Calculated properties

compound, space group, functional, average distance from the Hf site to its 10 nearest neighbors [angstrom]
monoclinic HfMoGe4, C2/m, r²SCAN, 2.843